Simulation summary

- aluminum arsenide AlAs [F-43m], constant hydrostatic P = −2 GPa, (111)[11-2] shear, other σij relaxed, stress and strain referenced to the state under P alone: DFT (r2SCAN) minimum Al–As distance at maximum stress among atoms that are neighbors in the unstrained crystal 2.46 Å, maximum Al–As bond length at peak stress (bonds as defined in the unstrained crystal) 2.58 Å